Simulation summary

compound; system; functional; remark; result
trivalent silicon defect bonded to three oxygen atoms near the SiO₂/Si(001) interface in model 2; 2.6 Å into the amorphous SiO2 from interface 1, total charge 0, reaction: Si-H → bare Si + H on a nearby anion; HISS + transition-state theory with a kT/h prefactor; "one path at one site in one model; the same calculation in HSE06 missed its lab check"; "decadic logarithm of the forward rate constant in 1/s, corrected for zero-point energy, at 125 °C -35.6; decadic logarithm of the forward rate constant in 1/s, corrected for zero-point energy, at 400 °C -15.6"
O vacancy near the interface of SiO₂ on polar 4H-SiC surfaces; 0.4 Å into the amorphous SiO2 from interface 2, the C face, (000-1), of 4H-SiC against SiO2, total charge 0, reaction: Si-C + H2 → Si-H + H-C; HISS + transition-state theory with a kT/h prefactor; "one path at one site in one model; not checked against measurements"; "decadic logarithm of the forward rate constant in 1/s, corrected for zero-point energy, at 125 °C 0.9; decadic logarithm of the forward rate constant in 1/s, corrected for zero-point energy, at 400 °C 6.0; log10(k_reverse [s⁻¹]) at 125 °C, incl. ZPE -22.9; log10(k_reverse [s⁻¹]) at 400 °C, incl. ZPE -8.1"
three-coordinated Si defect (2 × Si, 1 × O neighbors) near the interface of Si(001) with HfSiO₄; 0.6 Å into the Si from interface 2, the lower (001) face of Si against HfSiO4, total charge 0, reaction: Si• + H2 → Si-H + H; HSE06 + transition-state theory with a kT/h prefactor; "one path at one site in one model; the released atom ends up bonded, not free; this method missed its lab check"; "decadic logarithm of the forward rate constant in 1/s, corrected for zero-point energy, at 125 °C 4.4; decadic logarithm of the forward rate constant in 1/s, corrected for zero-point energy, at 400 °C 8.1; log10(k_reverse [s⁻¹]) at 125 °C, incl. ZPE 0.1; log10(k_reverse [s⁻¹]) at 400 °C, incl. ZPE 5.5"
SiO2 on Si0.75Ge0.25(001) strained to Si; Si dangling bond (backed by two Si and one Ge, a centre of the Pb family) near the interface, 0.9 Å into the Si0.75Ge0.25 from interface 1, total charge 0, reaction: Si-Cl + H2O → Si-OH + HCl; r2SCAN+rVV10 + transition-state theory with a kT/h prefactor; "one path at one site in one model; not checked against measurements"; "decadic logarithm of the forward rate constant in 1/s, corrected for zero-point energy, at 125 °C 4.8; decadic logarithm of the forward rate constant in 1/s, corrected for zero-point energy, at 400 °C 8.4; log10(k_reverse [s⁻¹]) at 125 °C, incl. ZPE 9.6; log10(k_reverse [s⁻¹]) at 400 °C, incl. ZPE 11.2"